Calculated properties

With DFT (PBEsol), we obtain for YAu<sub>3</sub>B<sub>2</sub> (P6/mmm) an enthalpy of formation of 0.1 eV atom⁻¹.
With optB86b-vdW, we obtain for TaCoPtZn (I-4m2) a volume of 14 Å^3/atom.